Formula & System & Theory & Remark & Result \\
\hline
AlEt3 adsorbed on bare β-Ga2O3(010) & coverage 0.73 per nm², intact & r²SCAN+rVV10 & partly dissociated, with a bond stretched by over 18%; the surface is metastable, as it has a lower form; at best metastable, as a reacted form is lower in r2SCAN+rVV10 & d$_{min}$(C_ads-Ga_surf) 2.06 Å; d$_{min}$(Al_ads-O_surf) 1.79 Å; largest change in d(Al–C) from the free to the adsorbed molecule 0.480 Å; largest change in d(C–H) from the free to the adsorbed molecule 0.027 Å \\
CO adsorbed on a clean amorphous InGaZnO$_{4}$ surface & coverage 0.86 per nm², intact & r²SCAN+rVV10 & one small patch, and a learned potential made the glass; a bond of the surface opens & d$_{min}$(C_ads-Ga_surf) 2.03 Å; d$_{min}$(C_ads-O_surf) 1.34 Å; largest change in d(C–O) from the free to the adsorbed molecule 0.071 Å \\